{"compound": "TiTaAlN", "space_group": "P-6m2", "system": "neutral Ti-on-Ta antisite, 32-atom cell", "method": "r²SCAN", "mean outward shift of the defect site's first shell of neighbours [Å]": -0.025, "largest shift of a host atom [Å]": 0.028}
{"compound": "V5Pd7", "space_group": "C2/m", "system": "neutral vacancy on the vanadium sublattice (v_V) (next to 8 Pd and 4 V), simulation box of 36 atoms", "method": "GGA-PBEsol", "mean outward shift of the defect site's first shell of neighbours [Å]": -0.013, "largest shift of a host atom [Å]": 0.089}
{"compound": "Mn2AuN", "space_group": "R-3m", "system": "neutral Au vacancy, 28-atom cell", "method": "r²SCAN", "mean outward shift of the defect site's first shell of neighbours [Å]": -0.037, "largest shift of a host atom [Å]": 0.058}
{"compound": "Zn7Al", "space_group": "C2/m", "system": "neutral vacancy on the Zn sublattice (VZn) (next to 4 Al and 8 Zn), simulation box of 32 atoms", "method": "r²SCAN", "mean outward shift of the defect site's first shell of neighbours [Å]": -0.044, "largest shift of a host atom [Å]": 0.051}
{"compound": "Zr5N5O2", "space_group": "C2/m", "system": "neutral vacancy on the Zr sublattice (VZr) (next to 4 N and 2 O), simulation box of 36 atoms", "method": "r²SCAN", "mean outward shift of the defect site's first shell of neighbours [Å]": 0.131, "largest shift of a host atom [Å]": 0.303}
{"compound": "BaCaZnSb2", "space_group": "Cmc21", "system": "neutral vacancy on the Sb sublattice (VSb) (8-fold site), simulation box of 30 atoms", "method": "r²SCAN", "mean outward shift of the defect site's first shell of neighbours [Å]": 0.043, "largest shift of a host atom [Å]": 0.654}
{"compound": "Sc2In3Ga3N8", "space_group": "Cm", "system": "neutral vacancy on the Ga sublattice (VGa) (site 1 of 3), simulation box of 32 atoms", "method": "r²SCAN", "remark": "doubtful: the cell, or its vacuum, may be too small for this result", "mean outward shift of the defect site's first shell of neighbours [Å]": 0.648, "largest shift of a host atom [Å]": 1.127}
{"compound": "AmOCl", "space_group": "P4/nmm", "system": "neutral vacancy on the Cl sublattice (VCl), simulation box of 24 atoms", "method": "GGA-PBEsol", "mean outward shift of the defect site's first shell of neighbours [Å]": -0.063, "largest shift of a host atom [Å]": 0.221}